1. RhPd(11-20) (space group P3m1), 5.4 Å thick film: rev-vdW-DF2 (remark: doubtful: it includes the strain energy of another functional's geometry) surface energy per unit area 2.37 J m-2
2. Ca5SbP2 (space group Fmmm), carbon incorporated on the phosphorus sublattice (CP), substitution level 1/8: r²SCAN density of states within about 0.4 eV of the Fermi energy 0.268 states/eV per atom
3. Cr3GeC (space group Cmcm), neutral C-on-Ge antisite, 30-atom cell: r²SCAN (remark: doubtful) density of states within about 0.4 eV of the Fermi energy 0.678 states/eV per atom, degree of spin polarisation around E_F 21.09 %, net magnetic moment of the simulation cell (spin only) 21.71 Bohr magnetons, largest local magnetic moment (spin contribution) 2.187 Bohr magnetons
4. YNi4Sb2 (space group P42/mnm), (100) surface, 7.4 Å film: r2SCAN+rVV10 surface energy per unit area 1.57 J m-2